First-principles data

Calculations on Sc on Hf's site next to Sc on Hf's site in HfZrO4 (space group Pc) (polar orthorhombic phase, Hf and Zr in alternate (001) planes, charge 0, atom: Sc with 7 O at 2.10 to 2.37 Å, part of the defect) with r²SCAN ΔSCF (remark: such values missed their lab check, which had only other elements) yield a Sc 2p XPS chemical shift vs. Sc on the Hf site (q = -1) of 0.21 eV, an initial-state contribution to the Sc 2p core-level shift relative to substitutional Sc on the Hf site in charge state -1 of 0.21 eV and a final-state contribution to the Sc 2p core-level shift relative to Sc on the Hf site in charge state -1 of 0.00 eV. With HSE06 ΔSCF on r²SCAN geometries, we obtain for the Sc–S complex (ScHf–SO) in m-hafnium oxide (charge +3, on the O site with 3 Hf at 2.04 to 2.14 Å, atom: Sc with 6 O at 2.02 to 2.39 Å and 1 S at 2.48 Å, part of the defect) (remark: such values missed their lab check, which had only other elements) a Sc 2p XPS chemical shift vs. Sc on the Hf site (q = -1) of 0.57 eV.